Calculated properties

interstitial H in amorphous InGaZnO4 of low density (4.75 g/cm³), 168-atom sample no. 6, Fermi level at the conduction band minimum, against ½H2 / HISS (remark: a learned potential made the glass; not checked against measurements; includes a lasting rearrangement of the glass) / ΔE_f of OH adjacent to two trapped electrons at its lowest-energy site (q = -1) -0.76 eV
hydrogen interstitial (H_i) in amorphous Ga-Zn oxide with Ga:Zn = 5:1, N = 174 atoms, sample 3, E_F − E_CBM = 0, with respect to ½H2 / r²SCAN (remark: a learned potential made the glass; not checked against measurements; includes a lasting rearrangement of the glass) / ΔE_f of OH adjacent to two trapped electrons at its lowest-energy site (q = -1) 0.43 eV
hydrogen interstitial (H_i) in amorphous In-Ga oxide with In:Ga = 3:1, N = 180 atoms, sample 6, E_F − E_CBM = 0, with respect to ½H2 / HISS (remark: a learned potential made the glass; not checked against measurements) / formation energy at the most stable site in charge state +1 -0.60 eV / formation energy of the charge -1 defect at its most stable site, with only hydrides counted in the -1 state 0.34 eV
H interstitial in amorphous In-Ga-Zn-O (In:Ga:Zn = 1:1:2), N = 162 atoms, sample 1, E_F − E_CBM = 0, with respect to ½H2 / r²SCAN (remark: a learned potential made the glass; not checked against measurements; includes a lasting rearrangement of the glass) / ΔE_f of OH adjacent to two trapped electrons at its lowest-energy site (q = -1) 0.11 eV
a-In2O3 containing one V_O, N = 180 atoms, sample 1, E_F − E_CBM = 0, with respect to ½O2 / HISS (remark: a learned potential made the glass; not checked against measurements) / formation energy at the most stable site in charge state +2 1.99 eV / formation energy at the most stable site in charge state 0 2.93 eV
H interstitial in amorphous In-Ga-Zn-O (In:Ga:Zn = 4:1:1), mean over samples, Fermi level at the conduction band minimum, against ½H2 / HISS (remark: a learned potential made the glass; not checked against measurements) / formation energy at the most stable site in charge state +1 -1.21 eV / formation energy of the charge -1 defect at its most stable site, with only hydrides counted in the -1 state 0.29 eV